Calculated properties

formula & space group & system & functional & energy of formation [eV] \\
\hline
Al₂BaSn₂ & P4/nmm & Al_Sn⁰ (4-fold site), supercell size: 30 atoms, reference: pure elements & r2SCAN & 0.42 \\